## (001)Si/SiO₂ structure (model no. 2), Si atom (bonded to 4 Si at 2.32 to 2.38 Å; 2.5 Å from the defect's centre; 1.4 Å into the Si from the interface) at an O vacancy with added H (charge -1; 1.1 Å into the Si from the interface) in a stack
HSE06 ΔSCF results
remark: atoms' shifts narrowly missed their lab check; one small model of the interface; the passivant doesn't stay bonded at the defect; the frozen core made Si's shifts 12% too large in test molecules
ΔBE(Si 2p) vs. the interior mean of defect-free Si: -0.60 eV